## CuBS2 (#4)
r2SCAN meta-GGA results
ρ_calc: 4.08 g/cm³
formation energy ΔE_cp relative to the most competing phases: 21 meV atom⁻¹
atomization energy per atom: 4.42 eV per atom

## TiSi(P2O7)2 (#147)
r²SCAN+rVV10 results
cell volume per atom: 12.2 Å³/atom

## MgCl2 (#122)
r²SCAN+rVV10 results
ρ_calc: 1.98 g/cm³
atomization energy per atom: 3.58 eV per atom
observed: MgCl2 (R-3m): density 2.316 g/cm³ (293 K), cohesive energy 247 kcal/mol (total bonding energy per mole of formula units)

## La2O3 (Pbcn)
r2SCAN meta-GGA results
shear modulus G: 45 GPa
Young's modulus: 121 GPa

## Rh5Ge3 (R-3m)
r2SCAN meta-GGA results
cell volume per atom: 15.1 Å³/atom

## LiLuMg6 (#215)
r2SCAN meta-GGA results
calculated E_gap: 0.00 eV

## La3As2Se (#71)
GGA-PBEsol results
cell volume per atom: 28.1 Å³/atom

## (10-10) Y3ZrTiSn3 surface (#188)
r2SCAN meta-GGA results
specific surface energy: 1.19 J m-2

## tetragonal Nb5Ge3, elements: metals
r2SCAN meta-GGA results
minimum site-exchange energy of two unlike atoms: 3.65 eV

## Hf6Ta3Sn4C6 (P63/mmc), (0001) surface
r2SCAN meta-GGA results
specific surface energy: 0.56 J m-2

## Y4Pt2N (#227)
GGA-PBEsol results
cell volume per atom: 19.9 Å³/atom

## CsNaBa2Hg2Te2Se2F2 (#8)
r²SCAN+rVV10 results
ρ_calc: 5.96 g/cm³
atomization energy per atom: 3.53 eV per atom